Simulation summary

formula & space group & case & theory & remark & result \\
\hline
an adlayer of ZrCp on Al-terminated D023-ZrAl3(110) & - & 1.47 nm² cell & rev-vdW-DF2 & - & work function at an adsorbate density of 0.7 nm⁻² 4.12 eV; layer-averaged Bader charge of the adsorbates at a surface density of 0.7 nm⁻² 0.65 e; work function at an adsorbate density of 1.4 nm⁻² 4.09 eV; layer-averaged Bader charge of the adsorbates at a surface density of 1.4 nm⁻² 0.64 e; work function at an adsorbate density of 2.0 nm⁻² 4.04 eV; layer-averaged Bader charge of the adsorbates at a surface density of 2.0 nm⁻² 0.61 e \\
otherwise clean Ge(001)-(2×1) surface & - & reaction Br* + H* → HBr(g) (recombinative desorption) at the two atoms of one dimer (Ge-Br and Sn-H), lateral cell area of 2.56 nm² & rev-vdW-DF2//r2SCAN+rVV10 & r2SCAN+rVV10 missed its lab check on barriers & reaction barrier 1.17 eV; E$_a$,rev (from adsorbed products) 0.06 eV; effective energy barrier including the desorption step (largest climb from any state to any later state) 1.41 eV \\
amorphous In-Ga-Zn oxide (In:Ga:Zn = 1:2:1) & - & O atom (bonded to 1 In, 2 Ga and 1 Zn; 3.29 Å from the defect) at an O vacancy holding one H (charge +1; as H on metal; the missing O was bonded to 2 In, 1 Ga and 1 Zn; nearest metals Zn at 2.0 Å, In at 2.2 Å, In at 2.3 Å, Ga at 2.5 Å and In at 3.3 Å) & DFT (r2SCAN) & not checked against measurements; a learned potential made the glass; without the cell's charged background, about 0.2 eV higher per unit of positive charge; with the core hole its sign may differ & initial-state contribution to the O 1s binding energy shift from the average over O atoms in the defect-free film 0.08 eV; initial-state oxygen 1s core-electron binding energy minus that of the same atom without the defect -0.01 eV \\
diffusion of the pair of substitutional Cu and a vacancy on Ta sites along the (0001) twin boundary in WC-type TaN & - & - & DFT (r2SCAN) & not checked against measurements & migration barrier E$_m$, [11-20] direction 3.00 eV; migration barrier E$_m$, [-1100] direction 3.00 eV \\
dissociation of BHOC(CF$_3$)(CHC(CF$_3$)(O))* into hfac* and BH* on the Ir(100) surface & - & hfac: hexafluoroacetylacetonate & rev-vdW-DF2 & not checked against measurements & reaction energy for separately adsorbed reactants and products -0.44 eV \\
single In atom adsorbed on clean RuAl(110) & - & unreacted with the surface & DFT (PBEsol) & the same calculation in r2SCAN+rVV10 missed its lab check & atomic binding energy to the surface, referenced to the atom in vacuum (positive if bound) 3.56 eV \\
splitting of the silicon model compound Si(SiH$_3$)F$_2$-SiH$_3$ at the Si-Si bond by the F⁻ anion in water & - & with 2 extra explicit water molecules and 1 M etchant, via an associative route & DLPNO-CCSD(T)/CBS//B3LYP-D4 plus ωB97M-V/SMD solvation & this method missed its lab check & complexation free energy at 25 °C (reactant complex minus separated reactants) 25.4 kJ mol⁻¹; Gibbs free energy of the first transition state (Si-F bond formation) relative to the separated reactants at 25 °C 27.9 kJ mol⁻¹; relative free energy ΔG of the adduct IM1 at 25 °C (separated reactants taken as zero) -22.9 kJ mol⁻¹; Gibbs energy of the second transition state relative to the separated reactants (Si-O forms and Si-Si breaks, 25 °C) 38.2 kJ/mol; ΔG of the second intermediate vs. separated reactants (bond broken, new group bound to the center, 25 °C) 36.3 kJ mol⁻¹; Gibbs energy ΔG of transition state 3 (involving 2 hydrogen transfers) at 25 °C referenced to the reactants at infinite separation 39.7 kJ mol⁻¹ \\
amorphous ternary oxide containing indium and zinc in a mole ratio of 5 to 1 & - & O atom (bonded to 3 In; 2.70 Å from the defect) at interstitial H (charge +1; as a hydroxyl; nearest metals In at 2.6 Å, In at 2.8 Å, In at 2.9 Å, In at 2.9 Å and In at 3.1 Å) & LAK on r2SCAN geometries & such values missed their lab check; a learned potential made the glass & C_Q (e²qQ/h) of ¹⁷O 3.49 MHz \\
gaseous Si2HCl5 & - & name: pentachlorodisilane & binary-encounter-Bethe (BEB) theory on G0W0 levels//ωB97X-D3(BJ) & not checked against measurements & electron energy at the peak of the ionisation cross section 68 eV \\
hydroxylated α-Al$_2$O$_3$(0001) (15.3 bridging OH/nm²) & - & band of the bend of OH bonded to two Al (the 3rd highest in wavenumber of 3 such; one mode per cell) at the reacting site before the step O-H* + SiPh(OMe)3 → O-SiPh(OMe)2* + MeOH, A$_{cell}$ = 1.4 nm² & DFT (PBEsol) & not checked against measurements; less sure, as it couples to atoms that were held & infrared intensity per cell for polarization perpendicular to the surface 8.8 km/mol \\
dissociation of adsorbed Ti(C$_6$H$_6$) into adsorbed Ti and adsorbed C$_6$H$_6$ on the mixed N/Ti-terminated TiN(100) surface & - & - & harmonic transition-state theory on r2SCAN+rVV10//rev-vdW-DF2 & the same calculation in rev-vdW-DF2 missed its lab check on barriers & log10 k$_{fwd}$ (s⁻¹) at 200 °C -7.3; log10 k$_{fwd}$ (s⁻¹) at 300 °C -3.6; log10 k$_{fwd}$ (s⁻¹) at 400 °C -0.9; log10 of the reverse reaction rate per site in s⁻¹ at unit coverages and 300 °C 13.1 \\
beta-Ga$_2$O$_3$ & - & Zn-Ti pair (Zn$_\text{Ga}$–Ti$_\text{Ga}$), charge 0, on the Ga site with 6 O at 1.94 to 2.07 Å, atom: Zn with 6 O at 1.98 to 2.26 Å, part of the defect & r2SCAN ΔSCF & such values missed their lab check, which had only other elements & ΔE$_B$(Zn 2p) relative to Zn_Ga (q = -1) 0.63 eV; initial-state term of ΔE$_B$(Zn 2p) (reference: Zn on the Ga site, defect charge -1) 0.68 eV; final-state screening term in ΔE$_B$(Zn 2p) relative to Zn_Ga(q = -1) -0.05 eV \\
monoclinic ZrO$_2$ & - & N substituting for O (N$_\text{O}$), O site, CN = 3 (Zr), d$_{avg}$ = 2.09 Å, M = 1 μB (q = +4), 0 μB (q = +3), metastable at q = +4 & hybrid DFT (HSE06) & it has rearranged away from the named sites; one charge is never the lowest (negative U); the spin is unsure & ΔQ (+4/+3) 2.19 amu^½ Å; largest single-atom relaxation between charge states +4 and +3 0.16 Å \\
bare C-type (bixbyite) In$_2$O$_3$(111) & - & band of the In-O stretch of O bonded to Hf and three In (mixed with the In-O stretch of O bonded to Hf and two In; symmetric Hf-Cl stretch of Cl bonded to Hf; one mode per cell) at the reacting site after the step HfCl4 → HfCl3* + Cl*, A$_{cell}$ = 1.8 nm² & r2SCAN+rVV10 & the product may have lower forms & bond length averaged over the stretching bonds 2.246 Å; Cartesian harmonic force constant k coupling the two atoms along their bond 3.2 eV/Å² \\
reaction Ru(PhEt)(chd)* → Ru(cyclo[C(CH2CH2)CHCHCHCHCH])(chd)* + H* on Ru(10-15) precovered with 5.9 O per nm² & - & 1.69 nm² cell, PhEt: ethylbenzene, chd: 1,3-cyclohexadiene & rev-vdW-DF2 & this method missed its lab check on clean surfaces' barriers; a bond is so stretched that an adsorbate may be little more than its pieces; the layer rearranges into a higher form than its reference, and a lower one may exist; the search may have missed a lower arrangement of the layer & activation energy from the adsorbed reactant 0.63 eV \\
clean (2×2) adatom-reconstructed Si(111) surface, with rest atoms, after uptake of 11.7 I atoms/nm² & - & removal of one surface atom as SiI3(g), A = 1.53 nm² per surface cell & RPBE//r2SCAN+rVV10 & not checked against measurements; a rebuilt layer, which a real surface needn't reach; an upper bound & ΔE$_{removal}$ at the most favorable site found, with any ligands drawn from the surface -0.16 eV \\
HBr-adsorbed rutile TiO$_2$(110) (surface density 7.8 HBr nm⁻², no preadsorbed species) & - & removal of one surface atom as TiBr4(g), A = 1.15 nm² per surface cell & HSE06//r2SCAN+rVV10 & not checked against measurements; a rebuilt layer, which a real surface needn't reach; an upper bound; sensitive to the slab's thickness & ΔE$_{removal}$ at the most favorable site found, with any ligands drawn from the surface 0.64 eV \\
amorphous ternary oxide containing gallium and zinc in a mole ratio of 1 to 5 & - & Ga atom (bonded to 5 O at 1.85 to 2.21 Å), defect-free, melt-quenched sample 6 & LAK on r2SCAN geometries & such values missed their lab check; a learned potential made the glass & quadrupole interaction constant C_Q of the ⁷¹Ga nucleus 15.6 MHz \\
amorphous ternary oxide containing indium and gallium in a mole ratio of 1 to 1 & - & O atom (bonded to 1 In and 2 Ga; to 2 In and 1 Ga without the defect; 3.24 Å from the defect) at interstitial H (charge +1; as a hydroxyl; nearest metals Ga at 2.5 Å, In at 2.6 Å, Ga at 2.6 Å, Ga at 2.7 Å and In at 2.8 Å) & LAK on r2SCAN geometries & such values missed their lab check; a learned potential made the glass; includes a lasting rearrangement of the glass & C_Q (e²qQ/h) of ¹⁷O 4.74 MHz \\
amorphous ternary oxide containing indium and gallium in a mole ratio of 1 to 5 & - & O atom (bonded to 2 In and 1 Ga; 3.27 Å from the defect) at an O vacancy (charge +2; the missing O was bonded to 3 Ga; nearest metals Ga at 2.2 Å, Ga at 2.3 Å, Ga at 2.3 Å, Ga at 3.4 Å and In at 3.4 Å) & LAK on r2SCAN geometries & such values missed their lab check; a learned potential made the glass; the sign means little, as η is near 1 & C_Q (e²qQ/h) of ¹⁷O 5.08 MHz \\
Mo on an interfacial Si site (coincidence interface, Si-terminated CoSi$_2$(111) / β-Si$_3$N$_4$(0001)) & - & one solute per 0.49 nm² of interface, lattice-matched at 4:1 surface cells with a 0° twist, mismatch strain of -1.2% and -1.2% taken up by Si$_3$N$_4$ & RPBE & the same calculation in r2SCAN missed its lab check; an idealized interface, with no sites tried inside the Si3N4; depends on the coverage, as the cell is narrow; the fracture surfaces are metastable & Rice-Wang ΔW$_{sep}$ per solute, solute retained on the cleaved CoSi$_2$ surface (< 0 embrittling) -0.25 eV \\
MFM capacitor of tetragonal (P4mm) PbTiO$_3$ (001) with its VN(001) top and bottom electrodes shorted & - & 16 cation planes thick, ending in TiO2 below and PbO above, rock-salt VN strained to fit the film, abrupt single-domain model, polarized away from the top interface, planes counted from the interface that the polarization points away from & r2SCAN+rVV10 & not checked against measurements; the electrode is strained by up to 5.3% & DOS at the Fermi level in cation layer 1 0.047 per eV per cation; DOS at the Fermi level in cation layer 2 0.60 per eV per cation; DOS at the Fermi level in cation layer 3 0.0071 per eV per cation; DOS at the Fermi level in cation layer 4 0.46 per eV per cation; DOS at the Fermi level in cation layer 5 0.0043 per eV per cation; DOS at the Fermi level in cation layer 6 0.36 per eV per cation \\
adsorbed S monomer on ML 1T-HfS$_2$ & - & - & r2SCAN+rVV10 & - & d$_{min}$(adatom–S) at the saddle point of the lowest-energy hopping path 2.31 Å; transition-state height above the clean surface's topmost atom, for the lowest-barrier hop 0.97 Å; Bader partial charge at the lowest-barrier hop's transition state -0.30 e; size of the adatom's Hirshfeld spin moment at the activated state of the easiest hop 0.00 μB \\
amorphous multicomponent oxide with In, Ga and Zn cations in a mole ratio of 1:4:1 & - & O atom (bonded to 2 Ga and 1 Zn; 2.88 Å from the defect) at an O vacancy (charge +2; the missing O was bonded to 3 Ga; nearest metals Ga at 2.4 Å, Ga at 2.7 Å, Ga at 2.9 Å, Ga at 3.3 Å and Ga at 3.5 Å) & HSE06 on r2SCAN geometries & such values missed their lab check; a learned potential made the glass & C_Q (e²qQ/h) of ¹⁷O 3.75 MHz \\
•Si≡O3 defect near the interface of SiO$_2$ on Si-strained Si$_{0.75}$Ge$_{0.25}$(110) & - & 4.3 Å into the amorphous SiO2 from interface 2, total charge 0, reaction: Si-H + H′2 → Si-H′ + HH′ & DFT (r2SCAN) & one path at one site in one model; the same calculation in HSE06 missed its lab check & reactant-state energy measured from the neutral passivated site and a gas-phase H$_2$ molecule at infinite separation 0.11 eV; transition-state energy relative to the isolated neutral passivated site and gas-phase H$_2$ 2.62 eV; final-state energy relative to the isolated neutral passivated site and gas-phase H$_2$ 0.21 eV \\
cubic zinc-blende ZnO with 16.7% of the cations substituted by Na and 16.7% by Y & - & stress-free, Zn$_{32}$Na$_8$Y$_8$O$_{48}$ SQS supercell, one configuration & r2SCAN+rVV10 & - & ECN(O) 3.7; average first-shell bond length of O 2.021 Å \\
antipolar orthorhombic (Pbca) Hf0.5Zr0.5O2 with Ag on 6.25% of the cation sites and compensating vacancies on 4.69% of the O sites & - & stress-free, one quasi-random Hf15Zr15Ag2O61 cell & DFT-LDA & not checked against measurements & shortest pseudocubic lattice parameter 4.954 Å; intermediate-length cell edge in the pseudocubic setting 5.060 Å; long-axis lattice parameter of the pseudocubic cell 5.190 Å \\
3/4-ML F-covered AlN(0001) (ML = one F per top Al) & - & ligand transfer F* + Hacac → acac* + HF, which hands acac to a top Al atom (originally bonded to 3 N and 3 F), A = 1.33 nm² per surface cell & ωB97M-V//r2SCAN+rVV10 & r2SCAN+rVV10 missed its lab check on barriers; a bond has opened before the start, over an unknown barrier; other bonds change too; the barrier may be largely the molecule's release from another site; the polar slab has an unscreened field; the product has a lower form & overall activation barrier including product desorption (maximum energy increase from any state to a subsequent one) 1.82 eV \\
amorphous In-Ga-Zn oxide (In:Ga:Zn = 5:1:3) & - & Zn atom (bonded to 4 O; 3.92 Å from the defect) at an O vacancy holding two H (charge 0; as two H on metals; the missing O was bonded to 2 In, 1 Ga and 1 Zn; nearest metals Zn at 2.1 Å, Ga at 2.1 Å, In at 2.2 Å, In at 2.3 Å and In at 3.4 Å) & DFT (r2SCAN) & not checked against measurements; a learned potential made the glass; with the core hole its sign may differ & initial-state contribution to the Zn 1s binding energy shift from the average over Zn atoms in the defect-free film -0.32 eV; initial-state zinc 1s core-electron binding energy minus that of the same atom without the defect -0.07 eV \\
cubic Pt & Fm-3m & close-packed A-step edge (square microfacet) on the (111) face, 1 ML high, unreconstructed & DFT (PBEsol) & not checked against measurements; not resolved from the numerical error & inverse-square step repulsion constant A (A/w² contribution to the step energy per length at separation w) 594 meV Å \\
elementary step SiH$_2$I$_2$* → SiHI$_2$* + H* on CoSi$_2$(111) (Si termination) with acac pre-adsorbed at 3.4 per nm² & - & 1.49 nm² cell, acac: acetylacetonate & harmonic transition-state theory on rev-vdW-DF2 & this method missed its lab check on clean surfaces' barriers; the layer has a lower arrangement that the search missed; the surface itself rearranges; counts from the reactant's rearranged layer; the top may be too high, as its layer is in a higher form than the reactant's & common logarithm of the reaction probability per surface collision from the gas phase at 300 °C, layer blocking not included -12.3 \\
amorphous ternary oxide containing gallium and zinc in a mole ratio of 5 to 1 & - & O atom (bonded to 3 Ga; 3.34 Å from the defect) at an O vacancy with one H 3.9 Å away (charge +1; as H on metal; the missing O was bonded to 3 Ga; the metals nearest to the vacant site are Ga at 1.8 Å, Ga at 2.1 Å, Ga at 2.4 Å, Ga at 2.9 Å and Ga at 3.2 Å) & LAK on r2SCAN geometries & such values missed their lab check; a learned potential made the glass & C_Q (e²qQ/h) of ¹⁷O 4.49 MHz \\